At the HSE06 hybrid DFT level, rhombohedral MgGe(BO₃)₂ (No. 148) shows a calculated least direct gap of 6.81 eV, a calculated band gap with spin-orbit coupling of 6.65 eV, a density of 4.10 g/cm³ and an energy above competing phases of 19 meV/atom.

According to HSE06 hybrid DFT, cubic Ho₂CdTe₄ (No. 227) (remark: 4f levels left out) has a calculated least direct gap of 0.64 eV.

At the r2SCAN+U level, GdCuO3 (R-3c) shows a calculated least direct gap of 1.13 eV.

According to HSE06 hybrid DFT, monoclinic Zn₂Sn₂Sb₃P (No. 5) has a calculated least direct gap of 0.57 eV.

According to HSE06 hybrid DFT, Er7IrI12 (R-3) (remark: 4f levels left out) has a calculated least direct gap of 0.95 eV.

According to HSE06 hybrid DFT, trigonal Te has a calculated least direct gap of 0.63 eV and a calculated band gap with spin-orbit coupling of 0.38 eV. When Te (P3121) is measured, the band gap is 0.34 eV (300 K) and the band gap is 0.34 eV (direct).

At the HSE06 hybrid DFT level, cubic Ba₆ZrO₈ (No. 225) shows a calculated least direct gap of 4.00 eV.

At the r2SCANh level, RaMo3O10 (P21/c) shows a calculated least direct gap of 3.72 eV, a calculated band gap with spin-orbit coupling of 3.69 eV, a density of 5.62 g/cm³ and an energy above competing phases of -3 meV/atom.

At the HSE06 hybrid DFT level, monoclinic Ag₂GaAlSe₂S₂ (No. 5) shows a calculated least direct gap of 2.31 eV and a calculated band gap with spin-orbit coupling of 2.28 eV.